First-principles data

CdMn4S5 (R-3m), +0.75% biaxial strain in the (0001) plane / DFT-PBEsol / total magnetic moment per atom: 1.70 μB per atom
SrMg₂As₂ (strontium magnesium arsenide) (No. 164) / SevenNet-l3i5 (machine-learned potential) / volume per atom: 25.6 Å³ per atom